Q: What does PBEsol on rescaled RPBE geometries give for the Cl–vacancy complex in cubic Fe (Im-3m, #229) (ferromagnetic host, chlorine adjacent to 14 iron atoms, counting the energy to form the vacancy, supplied by HCl giving off H2) (remark: not checked against measurements)?
A: The solution energy (without zero-point energy) is 3.26 eV and the solution energy (with zero-point energy from RPBE) is 3.22 eV.

Task: estimate the RPBE on r2SCAN geometries result for interstitial Pt in amorphous Zr41Si11N48 (optimized from starting points in the largest free-volume pockets, avg. over sites) (remark: not checked against measurements; a learned potential made the glass).
Answer: solution energy (against bulk Pt) -0.45 eV

Task: estimate the PBEsol on r2SCAN geometries result for Fe_N in orthorhombic molybdenum nitride (MoN) (Pnma, #62) (remark: not checked against measurements; the perfect host can distort, which makes this less sure).
Answer: solution energy (against bulk Fe and N2) 4.96 eV

Q: What does RPBE on rescaled r2SCAN geometries give for Cl trapped at a vacancy of N in Nb2N (P-31m) (the lowest of the inequivalent N sites, Cl next to 6 Nb, including the vacancy's formation, Cl taken from HCl with release of H2, removed N referred to the pure element) (remark: not checked against measurements)?
A: The solution energy (without zero-point energy) is 5.85 eV and the solution energy (with zero-point energy from r2SCAN) is 5.87 eV.

Q: What does PBEsol on r2SCAN geometries give for interstitial Sn in amorphous Ta2O5 (q = +4 e, Fermi level in mid-gap, arithmetic mean over the global-minimum sites of the cells) (remark: not checked against measurements; a learned potential made the glass)?
A: The solution energy (against bulk Sn) is -0.44 eV and the solution energy (against a free Sn atom) is -4.01 eV.

Q: What does DFT (r2SCAN) give for Hf_Ta in tetragonal tantalum nitride (Ta4N5) (I4/m, #87) (remark: not checked against measurements)?
A: The solution energy (against bulk Hf and bulk Ta) is -1.47 eV.

Q: What does r2SCAN on rescaled RPBE geometries give for C_i in hexagonal Co (P63/mmc, #194) (FM, ground-state site, C–Co CN = 6, μ_C from CH4 less the released H2) (remark: the same calculation in RPBE missed its lab check on heats of solution; this functional tends to overestimate metals' moments)?
A: The solution energy (without zero-point energy) is 2.50 eV and the solution energy (with zero-point energy from RPBE) is 1.95 eV.

Q: What does r2SCAN+rVV10 on r2SCAN geometries give for one extra La atom in porous carbon-doped silicon oxide (SiCOH) with two methyl groups for each three Si (q = +2 e, Fermi level in mid-gap, arithmetic mean over the global-minimum sites of the cells) (remark: not checked against measurements; the glass is a bond-switching model)?
A: The solution energy (against bulk La) is 0.64 eV and the solution energy (against a free La atom) is -3.57 eV.

Q: What does PBEsol on r2SCAN geometries give for La on Si's site in RhSi (Pnma) (remark: not checked against measurements; may not be converged with the cell's size)?
A: The solution energy (against bulk La and bulk Si) is 3.20 eV.

Task: estimate the PBEsol on r2SCAN geometries result for Ge_Ir in orthorhombic iridium silicide (IrSi) (Pnma, #62) (remark: not checked against measurements).
Answer: solution energy (against bulk Ge and bulk Ir) 2.11 eV

Task: estimate the optB86b-vdW on r2SCAN geometries result for Au_Si in orthorhombic titanium silicide (TiSi) (Pnma, #62) (Δμi ≤ 0 and vacancy E_f ≥ 0 as the only bounds on the rich limits, no limits from other compounds) (remark: not checked against measurements).
Answer: solution energy (Ti-rich, Au from bulk Au) -0.05 eV and solution energy (Si-rich, Au from bulk Au) 1.50 eV

Q: What does DFT (r2SCAN) give for I bound to the Al vacancy in cubic intermetallic IrAl (Pm-3m, #221) (I coordination: 8 Ir + 6 Al, vacancy E_f included, I ref.: HI with H2 evolved, Al ref.: pure element) (remark: not checked against measurements; the real crystal is probably full of vacancies, unlike this ideal one)?
A: The solution energy (without zero-point energy) is 8.79 eV and the solution energy (with zero-point energy) is 8.81 eV.

Q: What does RPBE on rescaled r2SCAN geometries give for O trapped at a vacancy of Nb in NbC (Fm-3m) (O next to 5 Nb, host C displaced off the lattice sites, including the vacancy's formation, O taken from O2 gas, removed Nb referred to the pure element) (remark: not checked against measurements; the defect's cell may have distorted, which slightly raises its energy)?
A: The solution energy (without zero-point energy) is 2.40 eV and the solution energy (with zero-point energy from r2SCAN) is 2.41 eV.

Q: What does PBEsol on rescaled r2SCAN geometries give for Cl bound to the Ta vacancy in hexagonal tantalum aluminum carbide (Ta2AlC) (P63/mmc, #194) (Cl coordinated by 3 Al and 1 Ta, vacancy formation energy included, Cl referenced to Cl2 gas and removed Ta to elemental Ta) (remark: not checked against measurements)?
A: The solution energy (without zero-point energy) is 3.98 eV and the solution energy (with zero-point energy from r2SCAN) is 4.01 eV.

Q: What does rev-vdW-DF2 on r2SCAN+rVV10 geometries give for one Ar atom in silicon-rich hydrogenated amorphous silicon nitride (SiN:H) with 13% H (modelled as Si52N56H16) (at one cell's lowest site, centred 2.22 Å from the nearest atom of the undisturbed glass, closest contact Ar to H 2.39 Å) (remark: not checked against measurements; the glass is a bond-switching model)?
A: The solution energy (from the free gas, negative if bound) is 0.21 eV.

Task: estimate the DFT (r2SCAN) result for K on Nb's site in Nb (Im-3m) (remark: not checked against measurements).
Answer: solution energy (against bulk K) 5.45 eV

Task: estimate the PBEsol on r2SCAN geometries result for La on Al's site in Mo3Al (Pm-3n) (rich limits set by the pure elements or spontaneous vacancies, ignoring other compounds) (remark: not checked against measurements).
Answer: solution energy (Mo-rich, La from bulk La) 4.23 eV and solution energy (Al-rich, La from bulk La) 5.18 eV

Q: What does optB86b-vdW on r2SCAN geometries give for Co on Au's site in AuAl2 (Fm-3m) (remark: not checked against measurements)?
A: The solution energy (against bulk Co and bulk Au) is 0.10 eV.

Q: What does PBEsol on r2SCAN geometries give for Ru_Hf in cubic hafnium carbide (HfC) (Fm-3m, #225) (remark: not checked against measurements)?
A: The solution energy (against bulk Ru and bulk Hf) is 4.17 eV.

Q: What does PBEsol on r2SCAN geometries give for Ir_Ti in orthorhombic titanium silicide (TiSi2) (Fddd, #70) (remark: not checked against measurements)?
A: The solution energy (against bulk Ir and bulk Ti) is 0.70 eV.

Task: estimate the PBEsol on rescaled r2SCAN geometries result for He bound to the Ti vacancy in tetragonal intermetallic TiAl3 (I4/mmm, #139) (He coordination: 12 Al, includes vacancy creation, reference states: gaseous He, pure element for removed Ti) (remark: not checked against measurements).
Answer: solution energy (without zero-point energy) 3.41 eV and solution energy (with zero-point energy from r2SCAN) 3.49 eV

Task: estimate the optB86b-vdW on r2SCAN geometries result for Ga_i in hexagonal titanium aluminum carbide (Ti2AlC) (P63/mmc, #194) (remark: not checked against measurements).
Answer: solution energy (against bulk Ga) 0.29 eV

Q: What does DFT (r2SCAN) give for Ta_Sc in cubic intermetallic ScAl (Pm-3m, #221) (Δμi ≤ 0 and vacancy E_f ≥ 0 as the only bounds on the rich limits, no limits from other compounds) (remark: not checked against measurements)?
A: The solution energy (Sc-rich, Ta from bulk Ta) is 1.41 eV and the solution energy (Al-rich, Ta from bulk Ta) is 0.43 eV.

Task: estimate the r2SCAN+rVV10 on rescaled r2SCAN geometries result for F trapped at a vacancy of Al in Ti2AlN (P63/mmc) (F next to 3 Ti, including the vacancy's formation, F taken from HF with release of H2, removed Al referred to the pure element) (remark: not checked against measurements).
Answer: solution energy (without zero-point energy) 1.40 eV and solution energy (with zero-point energy from r2SCAN) 1.35 eV

Task: estimate the optB86b-vdW on r2SCAN geometries result for In_Ir in tetragonal iridium oxide (IrO2) (P42/mnm, #136) (remark: not checked against measurements).
Answer: solution energy (against bulk In and bulk Ir) -1.30 eV

Task: estimate the r2SCAN+rVV10 on r2SCAN geometries result for a single Mg impurity atom in a borosilicate glass of composition four B to 15 Si (q = +2 e, Fermi level in mid-gap, arithmetic mean over the global-minimum sites of the cells) (remark: not checked against measurements; the glass is a bond-switching model).
Answer: solution energy (against bulk Mg) 0.00 eV and solution energy (against a free Mg atom) -1.81 eV

Q: What does optB86b-vdW on r2SCAN geometries give for Ir_N in trigonal tantalum nitride (Ta2N) (P-31m, #162) (most stable of the symmetry-inequivalent sites) (remark: not checked against measurements)?
A: The solution energy (against bulk Ir and N2) is 7.24 eV.

Task: estimate the DFT (r2SCAN) result for Ni_i in hexagonal molybdenum carbide (MoC) (P-6m2, #187) (remark: not checked against measurements).
Answer: solution energy (against bulk Ni) 5.00 eV

Task: estimate the PBEsol on r2SCAN geometries result for interstitial Sb in amorphous AlN (q = -1 e, Fermi level in mid-gap, arithmetic mean over the global-minimum sites of the cells) (remark: not checked against measurements; a learned potential made the glass).
Answer: solution energy (against bulk Sb) 3.58 eV and solution energy (against a free Sb atom) 0.48 eV

Task: estimate the r2SCAN+rVV10 result for one He atom in amorphous CaMgSi2O6 (at one cell's lowest site, centred 2.6 Å from the nearest atom of the undisturbed glass, closest contact He to O 2.65 Å) (remark: not checked against measurements; a learned potential made the glass).
Answer: solution energy (from the free gas, negative if bound) 0.01 eV and zero-point correction to the solution energy 0.03 eV

Q: What does PBEsol on r2SCAN geometries give for interstitial Mg in amorphous ZrB2 (optimized from starting points in the largest free-volume pockets, avg. over sites) (remark: not checked against measurements; a learned potential made the glass)?
A: The solution energy (against bulk Mg) is 1.08 eV.

Q: What does DFT (r2SCAN) give for Pd on Ta's site in Ta (Im-3m) (remark: not checked against measurements)?
A: The solution energy (against bulk Pd) is -0.78 eV.